Simulation summary

Task: estimate the r2SCAN molecular dynamics result for the recoil ejection of GeF from the surface of initially clean Ge(100)-p(2×2) (asymmetric dimers) with 1.6 F/nm² added (5.713 eV of recoil energy imparted along the outward normal to the entire GeF moiety, attached via 3 Ge–Ge bonds with its Ge lying 1.68 Å beneath the topmost atom, 1.28 nm² simulation cell, 0 K, single run).
Answer: magnetic moment within the GeF's atomic spheres (at 15.78 fs) 0.00 μB, magnetic moment within the GeF's atomic spheres (at 33.19 fs) 0.00 μB, magnetic moment within the GeF's atomic spheres (at 52.72 fs) 0.17 μB, magnetic moment within the GeF's atomic spheres (at 75.6 fs) 0.19 μB, magnetic moment within the GeF's atomic spheres (at 105.02 fs) 0.18 μB and magnetic moment within the GeF's atomic spheres (at 134.44 fs) 0.19 μB